DFT results

Task: estimate the HSE06 (relaxed in HSE06) + transition-state theory with r2SCAN prefactors result for low-density amorphous InGaZnO4 (5.24 g/cm³) containing one interstitial H2 molecule (averaged over sites neighbouring voids) (remark: a learned potential made the glass; not checked against measurements).
Answer: log10 of the lowest-barrier reaction rate (per second) from H2 to metal-bound H and hydroxyl at 100 °C in charge state 0 4.1, log10 of the lowest-barrier reaction rate (per second) from H2 to metal-bound H and hydroxyl at 250 °C in charge state 0 6.0 and log10 of the lowest-barrier reaction rate (per second) from H2 to metal-bound H and hydroxyl at 400 °C in charge state 0 7.0

Task: estimate the transition-state theory on RPBE//r2SCAN+rVV10 result for the reaction PH3(g) + H* → PH2* + H2(g) (exchange with a surface group; the two bonds swap partners) at a surface Si atom that is rebonded to a step on H-covered Si(001)-2×1 with rebonded SB steps (4.73 nm² cell) (remark: not checked against measurements).
Answer: log10 r (r in s⁻¹ per free site), from the gas phase at 1 Torr and 400 °C -14.0, log10 r (r in s⁻¹ per free site), from the gas phase at 1 Torr and 600 °C -10.0, log10 r (r in s⁻¹ per free site), from the gas phase at 1 Torr and 800 °C -7.5 and log10 r (r in s⁻¹ per free site), from the gas phase at 1 Torr and 1000 °C -5.7

Q: What does GGA-PBEsol give for N at the Σ13 (510)[001] symmetric tilt grain boundary in bcc Mo (one solute atom per 0.76 nm²) (remark: only its sign in r2SCAN was checked against measurements)?
A: The Rice-Wang strengthening energy per solute atom (positive = strengthening, negative = embrittling), solute in its most stable site on either fracture surface is -0.93 eV.

Task: estimate the r2SCAN with half a core hole result for an O atom (neighbours Ga at 1.83 Å (which has 4 O), In at 2.11 Å (5 O), In at 2.19 Å (6 O)) in amorphous In-Ga mixed oxide with a molar In-to-Ga ratio of 3:1 (quenched structure 1, no defects, broadening of 1 eV, energy axis shifted so the ZnO peak matches experiment) (remark: such values missed their lab check; a learned potential made the glass).
Answer: photon energy at which the O K-edge absorption cross section first reaches 0.25 Mb 532.00 eV, intensity-weighted mean energy of the O K-edge absorption (528–548 eV) 538.58 eV, energy position of peak 1 of 3 in the O K-edge X-ray absorption near-edge structure 533.9 eV, O K-edge XAS peak position (peak 2 of 3) 536.0 eV and O K-edge XAS peak energy E_peak (3rd of 3) 538.7 eV